DFT results

Compound, Symmetry, Case, Method, Remark, Result
hydroxylated m-HfO2(-111) slab with 2.3 singly coordinated and 2.3 bridge-bonded OH groups per nm² of surface, -, "surface O atom (bonded to H and Hf, and to Al of the adsorbate; donating an H bond to O; level with the adsorbate-free surface's top heavy atom) beside intact adsorbed Al(NMe2)3, coverage 0.76 per nm²", r2SCAN on r2SCAN+rVV10 geometries, -, initial-state Bader charge of O (no core hole) -1.45 e; Bader charge of O with the core hole (hole charge included) -0.94 e
bare monoclinic-phase ZrO2 (-111) substrate, -, "surface O atom (bonded to Zr, and to Si of the adsorbate; 0.7 Å above the adsorbate-free surface's top heavy atom) beside the adsorbed product of the step SiCl3* → SiCl2* + Cl* (earlier: Si2Cl6 dissociates at its bond to SiCl3; SiCl3 = trichlorosilyl), coverage 0.75 per nm²", r2SCAN on r2SCAN+rVV10 geometries, the product may have lower forms, initial-state Bader charge of O (no core hole) -1.48 e; Bader charge of O with the core hole (hole charge included) -0.85 e
α-Al2O3, R-3c, "Cl on O's site next to La on Al's site, charge +1", r²SCAN, -, "Bader charge on a single O atom at 3.2 Å from the defect centre -1.56 e; Bader charge on a single O atom at 3.3 Å from the defect centre -1.67 e; avg. Bader charge (2 O sites, 3.5 Å from defect center) -1.67 e; Bader charge on a single O atom at 3.7 Å from the defect centre -1.67 e; Bader charge on a single O atom at 3.8 Å from the defect centre -1.66 e; Bader charge on a single O atom at 3.9 Å from the defect centre -1.66 e"
"hydroxylated α-cristobalite SiO2(101) (single silanols, 4.9 OH/nm²)", -, "O atom (in C5O5W; bonded to C; 4.8 Å above the adsorbate-free surface's top heavy atom) of the adsorbed product of the step W(CO)6 → W(CO)5* + CO, coverage 0.61 per nm²", r2SCAN on r2SCAN+rVV10 geometries, the product may have lower forms, "initial-state Bader charge of O (no core hole) -1.16 e; Bader charge of O with the core hole (hole charge included) -0.68 e; ΔN_Bader of the adsorbate (core-hole state minus ground state, overestimates charge transfer) 0.07"
hydroxylated (0001) surface of hexagonal La2O3 with 10.0 OH groups per nm², -, "surface O atom (bonded to 2 La, and to Zr of the adsorbate; 0.1 Å below the adsorbate-free surface's top heavy atom) beside the adsorbed product of the step O-H* + O-Zr(C5H5)(NMe2)2* → (O)2Zr(C5H5)(NMe2)* + HNMe2 (earlier: ZrCp(NMe2)3 binds at O-H and loses NMe2 as HNMe2), coverage 0.83 per nm²", r2SCAN on r2SCAN+rVV10 geometries, "one of several forms of this termination; the surface is metastable, as it has a lower form; the product may have lower forms; a little less sure, as it converged slowly", Bader charge of O with the core hole (hole charge included) -0.80 e